Computed values

Calculations on the P-N pair (P<sub>Si</sub>–N<sub>O</sub>) in α-quartz silicon(IV) oxide (charge +1, spin 1/2, about C1 symmetry, nucleus: O with 2 Si at 1.60 to 1.62 Å, 2.7 Å from the atom with the most spin) with PBEsol on HSE06 geometries yield a ¹⁷O isotropic hyperfine coupling constant of -1.10 MHz, a ¹⁷O anisotropic HFCC A<sub>aniso</sub> (A∥ = A<sub>iso</sub> + 2A_aniso) of -4.60 MHz, a C<sub>Q</sub>(¹⁷O) of -4.83 MHz and a net spin within the atom's Voronoi cell of 0.027 electrons.
With PBEsol on HSE06 geometries, we obtain for As on the Al site (As<sub>Al</sub>) in corundum (aluminum(III) oxide) (charge +1, spin 1/2, about C3 symmetry, nucleus: O with 4 Al at 1.86 to 1.98 Å, 4.17 Å from the atom with the most spin, mean of 3 alike) (remark: this charge is never the stable one) a ¹⁷O isotropic hyperfine coupling constant of -4.72 MHz, a ¹⁷O anisotropic HFCC A<sub>aniso</sub> (A∥ = A<sub>iso</sub> + 2A_aniso) of -1.22 MHz, a C<sub>Q</sub>(¹⁷O) of 2.10 MHz and a net spin within the atom's Voronoi cell of 0.008 electrons.
With DD-PBE0 on HSE06 geometries, we obtain for the Hf vacancy (V<sub>Hf</sub>) in monoclinic hafnium(IV) oxide (charge -1, spin 1/2, about C1 symmetry, nucleus: O with 3 Hf at 2.06 to 2.09 Å, 2.89 Å from the atom with the most spin) (remark: the state is in doubt) a ¹⁷O isotropic hyperfine coupling constant of -3.60 MHz, a ¹⁷O anisotropic HFCC A<sub>aniso</sub> (A∥ = A<sub>iso</sub> + 2A_aniso) of -2.56 MHz, a C<sub>Q</sub>(¹⁷O) of 0.74 MHz and a net spin within the atom's Voronoi cell of 0.013 electrons.
Calculations on Ga on the Hf site (Ga<sub>Hf</sub>) in hafnium zirconate (Pc) (polar orthorhombic phase, Hf and Zr in alternate (001) planes, charge 0, spin 1/2, about C1 symmetry, nucleus: O with 1 Ga at 2.03 Å, 1 Hf at 2.36 Å and 1 Zr at 2.36 Å, with the most spin) with DD-PBE0 on HSE06 geometries (remark: a lower, rearranged state exists) yield a ¹⁷O isotropic hyperfine coupling constant of -45.7 MHz, a ¹⁷O anisotropic HFCC A<sub>aniso</sub> (A∥ = A<sub>iso</sub> + 2A_aniso) of -121 MHz, a C<sub>Q</sub>(¹⁷O) of -12.7 MHz and a net spin within the atom's Voronoi cell of 0.804 electrons.
Calculations on P on the O site (P<sub>O</sub>) in beta-gallium sesquioxide (charge +2, spin 1/2, on the O site with 3 Ga at a mean 1.91 Å, about C1 symmetry, nucleus: O with 3 Ga at 1.85 to 1.95 Å, 2.76 Å from the atom with the most spin) with HSE06 hybrid DFT (remark: this charge is never the stable one) yield a ¹⁷O isotropic hyperfine coupling constant of -18.6 MHz, a ¹⁷O anisotropic HFCC A<sub>aniso</sub> (A∥ = A<sub>iso</sub> + 2A_aniso) of -6.63 MHz, a C<sub>Q</sub>(¹⁷O) of 4.81 MHz, a quadrupolar asymmetry parameter η<sub>Q</sub> of 0.70, a net spin within the atom's Voronoi cell of 0.043 electrons and a site-projected net spin of s character (PAW sphere) of 0.002 electrons.
Calculations on the Zn-N pair (Zn<sub>Ga</sub>–N<sub>O</sub>) in indium gallium zinc oxide (P2/m) (Ga and Zn ordered in rows, charge +3, spin 1/2, on the O site with 1 Ga and 3 In at a mean 2.15 Å, about C1 symmetry, nucleus: O with 1 N at 1.35 Å and 3 Zn at 2.07 to 2.19 Å, 1.35 Å from the atom with the most spin) with r2SCAN on HSE06 geometries (remark: in a test radical the isotropic part was over 25% off the all-electron value) yield a ¹⁷O isotropic hyperfine coupling constant of -22.1 MHz and a ¹⁷O anisotropic HFCC A<sub>aniso</sub> (A∥ = A<sub>iso</sub> + 2A_aniso) of -22.6 MHz.